MgZrO₃ [R3c] | HSE06 hybrid DFT | formation energy: -3.24 eV per atom
benitoite-type BaTiSi₃O₉ (112̄0) surface | r2SCAN meta-GGA | surface energy: 1.54 J/m^2